a mean-field microkinetic model on optB88-vdW//rev-vdW-DF2 (worse than guessing on published processes) predicts that three-reactant thermal ALD of ruthenium on the Ru(0001) facet, with a Ru(CH2CHCHCH2)(CO)3 dose, then an O2 dose, then a NH3 dose (doses: 10 Pa for 2 s then 100 Pa for 10 s then 100 Pa for 10 s, with 5 s purges) (remark: this model missed its lab check; the precursor already loosens a ligand as it lands; the model has no sink for the precursor's carbon, so any that stays limits growth) has a minimum temperature of the ALD window, scanned from 50 to 400 °C of 225 °C.
r²SCAN + Kubo-Greenwood on PBEsol geometries gives a-RhAl (melt-quenched, atoms at rest) (remark: this method missed its lab check on glasses; a learned potential made the glass) a ρ(T → 0) of 179 μΩ·cm.